Simulation summary

| formula | symmetry | case | method | remark | result |
|---|---|---|---|---|---|
| ordered Cd0.5Zn0.5Se0.5S0.5 | #160 | - | r²SCAN's bands fitted to HSE06's (with spin-orbit coupling) | - | HSE06 band gap of the underlying bands, including spin–orbit coupling 1.58 eV |
| IrZr | #63 | - | r2SCAN meta-GGA | - | bandwidth of hyperbolic dispersion 0.00 eV; C* value in CIELAB colour space 3; L* 77; a* 1; CIELAB b* 3; plasma energy (minimum over polarisation directions) 2.41 eV |
| Nb2CuSi2 | Immm | - | r2SCAN meta-GGA | - | mass density 7.00 g/cm^3; energy relative to competing phases 24 meV atom⁻¹; atomisation energy per atom 5.77 eV atom⁻¹; N(E_F) 0.42 per eV per atom |
| HgAg2SiTe4 | #82 | - | r²SCAN+rVV10 | - | net spin moment 0.00 μB per atom |
| In2CuAgTe2S2 | #5 | - | r²SCAN+rVV10 | - | modulus of rigidity 17 GPa; E 48 GPa |
| In5Ir2Ba | #71 | (110) slab | r2SCAN meta-GGA | - | work function φ 3.21 eV |
| CaLi2SiO4 | #121 | - | r2SCAN meta-GGA | - | highest piezoelectric coupling k² for thickness-longitudinal vibration 4.9 %; maximum longitudinal piezoelectric strain coefficient 7.3 pC/N; maximum longitudinal piezoelectric stress coefficient 0.89 C m⁻²; largest thin-film transverse piezoelectric coefficient e31,f 1.42 C m⁻²; g_33,max 79.6 mV m/N; highest thin-film figure of merit for energy harvesting (e31,f²/ε) 18.9 GPa |
| LaCo5Ge3 | Pnma | - | r2SCAN meta-GGA | - | mass density 8.10 g/cm^3; energy relative to competing phases 106 meV atom⁻¹; atomisation energy per atom 4.57 eV atom⁻¹; N(E_F) 0.47 per eV per atom |
| Bi3AsTe6 | #160 | - | r2SCAN meta-GGA | - | mean atomic volume 34.6 Å3/atom |
| PaCs4O5 | #79 | - | r2SCAN meta-GGA | - | modulus of rigidity 11 GPa; E 29 GPa |
| RbCO2N4 | #15 | (11-2) slab | r2SCAN meta-GGA | - | γ_surf 0.15 J m⁻² |
| Sc4CO | #74 | - | linear response in r²SCAN | - | λ 0.34 |
| NpNd6O12 | #148 | - | r2SCAN meta-GGA | 4f levels left out | calculated Kane parameter E_p for the transition across the lowest direct bandgap 0.00 eV |
| InPd8Te2 | #12 | - | r2SCAN meta-GGA | - | E_f -0.37 eV atom⁻¹ |
| GaPd4La2Ge3 | #115 | - | r2SCAN meta-GGA | - | mean atomic volume 19.4 Å3/atom |
| Hf2(CN2)N2 | P-3m1 | - | BSE on r²SCAN | - | C K-edge linear dichroism 20.10 Mb; Bethe-Salpeter exciton binding energy E_b of the first C 1s absorption peak 2.0 eV |